Within r2SCAN, the (10-11) facet of intermetallic LiCu2Sn in #194 is found to have a specific surface energy of 1.10 J/m2.
Within r2SCAN, thorium monophosphide in #194 (without spin polarization) is found to have a density of 8.37 g/cm³, a cohesive energy of 6.14 eV per atom and an electronic density of states at the Fermi level N(E_F) of 0.569 per eV per atom. Experiment gives ThP (Fm-3m) a cohesive energy of 1270 kJ/mol (heats of formation). Experiment gives ThP (cubic, Fm-3m) a density of 8.81 g/cm³.
Within r2SCAN+rVV10, SiO(SeO3) in P21/c is found to have a computed electronic band gap of 4.66 eV.
Within r2SCAN, tellurium monoxide in #131 is found to have a formation enthalpy of -0.20 eV per atom.
Within r2SCAN, intermetallic ZnAl4 in #166 is found to have a density of 3.67 g/cm³, a ΔE vs. competing phases of 17 meV per atom, a cohesive energy of 3.15 eV per atom and an electronic density of states at the Fermi level N(E_F) of 0.34 per eV per atom.
The (101) facet of hafnium zirconium oxide HfZrO in #14 was studied in r2SCAN, where its specific surface energy equals 2.08 J/m2.
magnesium oxide in #225 was studied in HSE06, where its formation enthalpy equals -2.80 eV per atom. In experiments on MgO (Fm-3m), the formation enthalpy is -3.1181 eV/atom (periclase, 298 K, coarse crystals).
Within r2SCAN, the (11-24) facet of tantalum beryllium silicide TaBeSi in #194 is found to have a workfunction of 4.48 eV.
The (111) facet of double perovskite InAgCs2F6 in #225 was studied in r2SCAN, where its specific surface energy equals 0.38 J/m2.
Ni3H2Se in #129 was studied in r2SCAN, where its density equals 6.90 g/cm³, its cohesive energy equals 3.64 eV per atom and its electronic density of states at the Fermi level N(E_F) equals 0.647 per eV per atom.
the gadolinium copper oxide GdCuO2 in #62 was studied in HSE06, where its thermal-conductivity-weighted median phonon mean free path at 300 K from HSE06 BTE calculations equals 55.3 nm and its relative contribution of four-phonon processes to the scattering of heat-carrying modes at 300 K, from the Boltzmann transport equation with HSE06 equals 11.1 %.
Zn3Si2As6H4 in #43 was studied in r2SCANh, where its formation enthalpy equals -0.16 eV per atom.
Se2S in #13 was studied in r2SCAN, without spin-orbit coupling, averaged at 300 K, over all directions, where its avg. m_h* equals 1.02 m_0.
t-hafnia was studied in PBEsol, where its static dielectric constant equals 83.9. In the lab, HfO2 (phase not stated) shows a static permittivity of 21 (approximate value).
CoTiO3 in R3c was studied in r2SCAN, where its K_0 equals 196 GPa.
Within G₀W₀@r2SCAN, intermetallic Mg2Ag3In in #164 is found to have a hot-electron lifetime at 2 eV (G0W0) of 18.3 fs, a single-shot GW inelastic MFP of excited electrons at 2 eV of 20.0 nm, a single-shot GW inelastic MFP of excited electrons at 5 eV of 3.9 nm, a τ_h at 2 eV (G₀W₀) of 11.0 fs and a G0W0 hole inelastic mean free path at 2 eV of 12.1 nm.
Within r2SCAN, Ni2PO4F in #14 is found to have a formation enthalpy of -1.95 eV per atom.
The (0001) facet of cobalt beryllium germanide Co4Be2Ge3 in #166 (without spin polarization) was studied in r2SCAN, where its workfunction equals 4.94 eV.
Within G0W0 with spin-orbit coupling, Ge2ON2 in Cmc21 is found to have a computed electronic band gap of 5.06 eV.
Within r2SCAN, intermetallic In4Sn2Bi in #139 is found to have a formation enthalpy of 0.10 eV per atom.
CsGaSb4 in Pnma (wavelength: 670, thickness: 2000, diameter: 20, bias: 3, gap: HSE06, bands: semilocal) was studied in HSE06, with r2SCAN's spin-orbit correction, where its computed photodiode band gap equals 0.78 eV.
the indium aluminum nitride InAl4N5 in #4 was studied in r2SCAN+rVV10, where its formation enthalpy equals -1.35 eV per atom.
Within r2SCAN+rVV10, MgBaTe2O7 in #40 is found to have a formation enthalpy of -2.02 eV per atom.
Within r2SCAN, the (211) facet of intermetallic Ti4Nb3Al in #229 is found to have a specific surface energy of 2.21 J/m2.
the cobalt beryllium silicide Co2BeSi in #225 was studied in r2SCAN, with independent particles, where its extinction coefficient k of the film at 193 nm equals 2.00, its refractive index n of the film at 193 nm equals 2.37 and its thickness giving an optical density (OD) of 3 at a wavelength of 193 nm equals 52 nm.
the tantalum niobium carbide TaNbC2 in #194 was studied in r2SCAN, where its volume per atom equals 11.2 A^3/atom.
GaAl3Sb4 in I-42m (temperature: 300) was studied in r2SCAN+rVV10, where its lattice contribution to the thermal conductivity at 300 K, maximized over direction (Boltzmann equation, r2SCAN functional) equals 41.20 W/m·K, its isotope-pure κ_ph at T = 300 K, averaged over directions (BTE, r2SCAN) equals 41.46 W/m·K, its four-phonon (4ph) share of scattering among the phonons responsible for heat transport at 300 K from the Peierls–Boltzmann equation in r2SCAN equals 16.3 %, its phonon MFP at 50% of cumulative κ_L at 300 K from the Boltzmann transport equation with r2SCAN equals 947.2 nm, its lattice thermal conductivity along the a axis at 300 K from the Boltzmann transport equation with r2SCAN equals 41.20 W/m·K and its b-axis lattice thermal conductivity at 300 K from the Boltzmann transport equation with r2SCAN equals 41.20 W/m·K.
Within r2SCAN, the potassium iridium vanadium oxide K2IrVO6 in #225 is found to have a density of 6.13 g/cm³, a ΔE vs. competing phases of 146 meV per atom, a cohesive energy of 4.81 eV per atom and an electronic density of states at the Fermi level N(E_F) of 0.31 per eV per atom.
Within r2SCAN+rVV10, the (331) facet of half-Heusler SnCoTa (without spin polarization) (remark: may be polar) is found to have a specific surface energy of 2.79 J/m2.
the tungsten molybdenum oxide WMoO6 in #2 was studied in r2SCAN, where its static dielectric constant equals 36.9.
Within HSE06, K2ZnV2O7 in P42/mnm is found to have a computed direct band gap of 4.92 eV.
Within r2SCAN, Mg4Zr in P-6m2 is found to have a volume per atom of 22.4 A^3/atom.